Crystal & Space group & Case & Method & Remark & Result \\
\hline
gas-phase ion-pair dissociation e⁻ + TaHCl3 → TaHCl2⁺ + Cl⁻ + e⁻ & - & - & ωB97M-V//ωB97X-D3(BJ) & not checked against measurements & E_th (thermochemical, 0 K) 8.84 eV \\
cubic Si (silicon) & Fd-3m, #227 & Sb_Si at the ISF on the (111) plane, net charge 0, dopant plus its carrier, as at high doping levels & HSE06 on r2SCAN geometries (VASP) & not checked against measurements; the cell has little or no gap; may be wrong, to judge by measurements & segregation energy at the site closest to the fault plane (negative = bound) -0.063 eV \\
surface reaction CH3C(CH3)NH_ads → CH3C(CH3)N_ads + H_ads on single-crystal Mo(321) & - & - & harmonic transition-state theory on optB88-vdW//rev-vdW-DF2 & the same calculation in rev-vdW-DF2 missed its lab check on barriers & log10 of the forward rate constant in s⁻¹ at 200 °C 5.2; log10 of the forward rate constant in s⁻¹ at 300 °C 6.6; log10 of the forward rate constant in s⁻¹ at 400 °C 7.6; log10 of the reverse reaction rate per site in s⁻¹ at unit coverages and 300 °C -0.8; log10 of the probability of reaction per surface impingement from the gas at 300 °C 0.0 \\
SiO2 on (001)-oriented Si & - & O atom (bonded to 2 Si at 1.62 to 1.65 Å with an angle of 137°; 2.0 Å from the defect's centre; 1.9 Å into the amorphous SiO2 from the interface) at a Si dangling bond (backed by three O) with added F (charge 0; 2.9 Å into the amorphous SiO2 from the interface) in a stack & PBEsol ΔSCF on HSE06 geometries & atoms' shifts narrowly missed their lab check; one small model of the interface & O 1s binding energy shift with respect to the same atom without the defect 0.37 eV; O 1s core-level shift in the initial-state approximation, with respect to the same atom in the absence of the defect 0.28 eV; final-state term of ΔE_B(O 1s) relative to the same atom in the defect-free model 0.09 eV \\
the reaction cyclo[CH(SiCl3)CHCHCHCH]* → cyclo[CH(SiCl2)CHCHCHCH]* + Cl* on Ni/Si-terminated NiSi(010) (axes b < a < c) & - & - & rev-vdW-DF2 & not checked against measurements & ΔE_r (each adsorbed species calculated separately) -0.99 eV \\
Ni(CH2CHCH2)Cp adsorbed on Al/Ni-terminated NiAl(110) & - & - & r2SCAN+rVV10//rev-vdW-DF2 & the same calculation in rev-vdW-DF2 missed its lab check on binding energies & harmonic Gibbs free energy of adsorption at 10 Pa and 200 °C 0.60 eV; harmonic Gibbs free energy of adsorption at 10 Pa and 300 °C 0.84 eV; harmonic Gibbs free energy of adsorption at 10 Pa and 400 °C 1.09 eV \\
GaN:Te (P6₃mc) with [Te] = 9.2×10²⁰ cm⁻³ (2.08% of N sites) & - & non-SOC calculation, ordered array of neutral impurities, host at its undoped r2SCAN lattice constants & TASK on r2SCAN geometries & not checked against measurements & height of the Fermi level above the conduction band bottom 1.115 eV \\
bare tungsten(110) & - & reaction Ru(tmm)(CO)3 → C7H5O3Ru* + H* (by C-H scission; Ru(tmm)(CO)3 = tricarbonyl(trimethylenemethane)ruthenium), 1.13 nm² slab cell, gas phase at 10 Pa & transition-state theory on rev-vdW-DF2//r2SCAN+rVV10 & this method missed its lab check on sticking probabilities; the adsorbed molecule has a nearly broken bond & log10(r_net / s⁻¹) per site at 150 °C, competing reactions neglected 4.2; log10(r_net / s⁻¹) per site at 250 °C, competing reactions neglected 4.2; log10(r_net / s⁻¹) per site at 350 °C, competing reactions neglected 4.1; log10(r_net / s⁻¹) per site at 450 °C, competing reactions neglected 4.1 \\
low-k organosilicate glass (SiCOH) with a 2:3 CH3:Si ratio (Si27C18O45H54 supercell) & - & reaction Si-O + H2S → Si-SH + H-O of one molecule with one Si-O bond, for one reaction site picked to give a low-energy product, where O joining 2 Si at 134° is displaced from Si bonded to 3 O and 1 C, breaking a 1.64 Å bond & rev-vdW-DF2 on r2SCAN+rVV10 geometries & barely checked against measurements; the glass is a bond-switching model; probably about 0.2 eV too low, to judge by coupled cluster on molecules & E_TS − E(lowest state of the molecule beside the bond) 1.87 eV \\
gaseous Sb(OMe) & - & name: methoxoantimony & ωB97M-V//ωB97X-D3(BJ) & - & Sb 5p character of the excess-electron orbital in the relaxed anion 96 %; RMS orbital radius of the additional electron in the relaxed negative ion 2.0 angstrom \\
AlN(0001) surface with three F atoms per four surface Al atoms & - & Al atom (in AlCl2; bonded to 2 Cl, and to 2 F of the surface) of reacted AlCl3 (split into AlCl2 (on Al and F) and Cl (on Al)), adsorbed at an areal density of 1.00/nm² & r2SCAN ΔSCF on r2SCAN+rVV10 geometries & not checked against measurements; the slab has an unscreened polarization field; other products may be lower & XPS chemical shift of Al 2p3/2 vs. Al bonded to 3 Cl in AlCl3(g) -0.06 eV; initial-state contribution to the Al 2p3/2 core-level shift relative to Al bonded to 3 Cl in gas-phase AlCl3 0.80 eV; electronic relaxation part of the aluminum 2p3/2 XPS shift, referenced to Al attached to 3 Cl in AlCl3 vapour -0.86 eV \\
hexagonal TaN (tantalum nitride) & P-6m2, #187 & isolated [10-10] nanowire with a diameter of 0.73 nm, made, Ta10N10 per period, 20 atoms in total & r²SCAN & magnetic here, unlike the bulk, perhaps spuriously & average bond length change upon relaxation from the ideal cut -3.7 %; maximum wire width measured from nucleus to nucleus 6.4 angstrom \\